First-principles data

When gaseous BEtCl (name: chloro(ethyl)boron) is calculated with G0W0@ωB97X-D3(BJ)//ωB97X-D3(BJ) (remark: not checked against measurements), the electron binding energy of occupied level 7, numbered downward from the highest with degenerate levels taken together is 13.1 eV, the electron binding energy of occupied level 8, numbered downward from the highest with degenerate levels taken together is 13.6 eV, the electron binding energy of occupied level 9, numbered downward from the highest with degenerate levels taken together is 13.9 eV, the electron binding energy of occupied level 10, numbered downward from the highest with degenerate levels taken together is 15.0 eV, the electron binding energy of occupied level 11, numbered downward from the highest with degenerate levels taken together is 15.8 eV and the electron binding energy of occupied level 12, numbered downward from the highest with degenerate levels taken together is 16.4 eV.
We ran harmonic transition-state theory on r2SCAN+rVV10//rev-vdW-DF2 on the reaction SiCl2I* → SiClI* + Cl* on Si-terminated C49-TiSi2(021) (axes a < c < b) (remark: the same calculation in rev-vdW-DF2 missed its lab check on barriers; the surface itself rearranges; a bond is so stretched that an adsorbate may be little more than its pieces; further bonds break past the saddle) and found that its log10(k1/s⁻¹), forward step, T = 200 °C is 12.1, its log10(k1/s⁻¹), forward step, T = 300 °C is 12.2 and its log10(k1/s⁻¹), forward step, T = 400 °C is 12.2.